r2SCAN gives a H interstitial in cuprite (Cu2O) (charge state 0, D2d symmetry) a ⟨d(H–Cu)⟩ over 4 Cu neighbors of the defect H of 1.822 Å and a net spin magnetic moment of 1 Bohr magnetons.